Computed values

Within DFT-PBEsol, the (100) CaN2 surface in I4/mmm (3.5 Å slab) is found to have a density of states within about 0.2 eV of the Fermi energy of 0.475 states/eV per atom.

the (100) FeB-type TiSi surface in Pnma (13.1 Å slab) was studied in DFT (LDA), where its density of states within about 0.2 eV of the Fermi energy equals 0.581 states/eV per atom.

Within DFT-PBE, Zr2CN in R-3m is found to have a density of states within about 0.2 eV of the Fermi energy of 0.249 states/eV per atom and a mean carrier speed at the Fermi energy of 8.252 10⁵ m/s.

V3Ga in Cmmm was studied in RPBE+SOC, where its density of states within about 0.2 eV of the Fermi energy equals 1.146 states/eV per atom and its mean carrier speed at the Fermi energy equals 2.790 10⁵ m/s.

Within RPBE, a (10-11)-oriented slab of Sb (film thickness ~11 Å) (remark: doubtful: a label or description may not fit the structure that was computed) is found to have a density of states within about 0.2 eV of the Fermi energy of 0.132 states/eV per atom.

TiGeSi in Fdd2 was studied in rev-vdW-DF2, where its density of states within about 0.2 eV of the Fermi energy equals 0.363 states/eV per atom.

Within DFT-PBEsol, the (110) surface of MgPb in P4/mmm (7.8 Å film) is found to have a density of states within about 0.2 eV of the Fermi energy of 0.581 states/eV per atom.

Within revPBE, the (110) L10 TiGa surface in P4/mmm (3.9 Å slab) is found to have a density of states within about 0.2 eV of the Fermi energy of 2.092 states/eV per atom.

A (100) film of MnAlGe (about 8 Å thick, with Fe for the outermost Mn) was studied in DFT-PBEsol, where its density of states within about 0.2 eV of the Fermi energy equals 0.609 states/eV per atom, its spin polarization near the Fermi level equals -13.25 % and its maximum site-projected spin moment equals 2.155 μB.

MnNiSe2 in R3m was studied in rev-vdW-DF2, where its density of states within about 0.2 eV of the Fermi energy equals 0.522 states/eV per atom, its mean carrier speed at the Fermi energy equals 3.428 10⁵ m/s, its spin polarization near the Fermi level equals 46.25 % and its maximum site-projected spin moment equals 3.179 μB.

Within DFT-PBEsol, the (010) Pd5PtGe3 surface in Amm2 (17.3 Å slab) is found to have a density of states within about 0.2 eV of the Fermi energy of 0.266 states/eV per atom.

Within revPBE, the (11-20) Ni2Ge surface in P63/mmc (7.9 Å slab) is found to have a density of states within about 0.2 eV of the Fermi energy of 0.768 states/eV per atom.